Computed values

| Compound | Space group | System | Functional | Remark | E_form [eV] |
|---|---|---|---|---|---|
| Ag2CdGeS4 | I-42m | neutral Ag vacancy, 32-atom cell, from the pure elements | PET-OMAD-S (machine-learned potential) | - | 0.58 |
| Bi4InTe7 | P-3m1 | neutral tellurium vacancy (site 3 of 4), 36 atoms per supercell, pure elements as reference | rVV10 | - | 1.62 |
| Ga2PdPtCa | I-4m2 | neutral calcium vacancy, 25 atoms per supercell, pure elements as reference | LDA | doubtful: it includes the strain energy of another functional's geometry | 3.31 |
| InGa5N5As | Cm | neutral N vacancy (site 1 of 5), 36-atom cell, from the pure elements | PET-OMat-S (machine-learned potential) | - | 1.45 |
| MoTa3 | I4/mmm | neutral tantalum vacancy (site 3 of 3), Mo-rich limit, 32-atom supercell | PBEsol | - | 2.74 |
| Pt5Pd3 | R-3m | neutral Pd vacancy, 32-atom cell, Pd-rich | vdW-DF3-opt1 | doubtful: it includes the strain energy of another functional's geometry | 1.09 |
| InSc3O | Pm-3m | neutral oxygen vacancy, 35 atoms per supercell, pure elements as reference | MACE-MPA-0 (machine-learned potential) | - | 6.75 |
| Ca3InN3 | P63/m | neutral H interstitial, 28-atom cell, from the pure elements | r2SCAN+D4 | - | -0.32 |